compound & symmetry & system & method & result \\
\hline
CsAgThS$_3$ & Cmcm & - & r2SCAN+rVV10 & hole mass (along a) 0.99 m_e; hole mass (along c) 1.4 m_e; hole mass (along b) 3.0 m_e \\
LiTbP4O12 & C2/c & - & r2SCAN & elastic constant (C44) 37.3 GPa; elastic constant (C55) 38.8 GPa; elastic constant (C66) 26.0 GPa; elastic constant (C15) 11.0 GPa; elastic constant (C25) 5.5 GPa; elastic constant (C35) 15.0 GPa \\
Zn$_4$V$_2$O$_9$ & P2$_1$ & - & r2SCAN & electron mass (along b) 2.3 m_e; electron mass (at 27° from the normal to the ab plane) 4.4 m_e; electron mass (at 27° from a) 25 m_e \\
Sc$_3$AlC$_4$ & Immm & - & r2SCAN & mean Bader charge (Sc) 1.62 e; mean Bader charge (Al) 1.67 e; mean Bader charge (C) -1.63 e \\
CuV2Te4 & Fd-3m & - & r2SCAN+rVV10 & states at the Fermi level 0.52 per eV per atom \\
NaCuPaSe$_3$ & Cmcm & - & r2SCAN shifted to the HSE06 gap & refractive index at long wavelengths 2.44; electronic permittivity 5.95; refractive index at 589 nm 2.64; birefringence at long wavelengths 0.208; birefringence at 589 nm 0.323; onset of direct absorption at 1 per μm 2.30 eV \\
Ca$_2$NiIr$_3$ & R-3m & - & r2SCAN & absorption of a small sphere in water (400 to 700 nm) 14 μm²/μm³; absorption of a small sphere in water (700 to 1350 nm) 2.7 μm²/μm³ \\
Gd$_2$NCl$_3$ & Pbcn & 155Gd Mössbauer spectroscopy & r2SCAN & isomer shift against a source in SmPd3 (Gd) 0.54 mm/s; quadrupole coupling (Gd) 7.60 mm/s; field gradient Vzz (Gd) 17.3 ×10²¹ V/m²; field gradient's asymmetry (Gd) 0.59 \\